Computed values

YRh₂NiB (P4/mmm, tetragonal), uniaxial strain ε = +1% along [100]; DFT-HSE06; electronic density of states near the Fermi level (within about 0.2 eV) 0.051 states/eV per atom; strain-induced change in total energy 1.180 meV per atom; stress along the uniaxial loading direction (positive for tension) 2.772 GPa
SrMgPd₆ (P4/mmm, tetragonal); DFT-HSE06; electronic density of states near the Fermi level (within about 0.2 eV) 0.551 states/eV per atom
CaGeAs₂O₈ (C2/m, monoclinic); r²SCAN+D3(BJ) (remark: without LO-TO splitting); highest-frequency Γ mode without LO–TO splitting 949 1/cm
NiCo₂Sn₂ (P3m1, trigonal); DFT-r2SCAN; c-axis resistivity scaling figure of merit (ρ_0λ) 22.31 10⁻¹⁶ Ω m²